Compound	Space group	Case	Theory	Remark	Result
tetragonal CaSrZr$_2$O$_6$	P4/mmm, #123	-	SCAN	doubtful	hole conductivity effective mass (directional harmonic mean) 1.285 m_0
Ge2SiN4	Cc	+1.5% biaxial strain in the (100) plane	GGA-PBEsol	doubtful	hole conductivity effective mass (directional harmonic mean) 1.408 m_0; strain-induced change in total energy 6.026 meV/atom